DFT results

rhombohedral BiAlO3 (R3c, No. 161), Sb_Bi defect, 1 in 8
functional: mBJ
calculated largest energy gap near the Fermi level: 3.614 eV
calculated energy of the lowest unoccupied state relative to the highest occupied state: 3.614 eV

Ag1 Cu1 P1 S4 (I-4, No. 82), As_P defect, 1 in 5
functional: DFT-r2SCAN
near-Fermi-level density of states (DOS, window half-width ≈ 0.4 eV): 0.576 states/eV per atom

H3CdSI3 (P1)
functional: rVV10
remark: without LO-TO splitting
top zone-centre optical mode: 2227 1/cm

RhCu4Zn5 (P4/mmm), (101) surface, 5.8 Å film
functional: HSEsol
remark: doubtful: it includes the strain energy of another functional's geometry
specific surface energy: 1.73 J/m2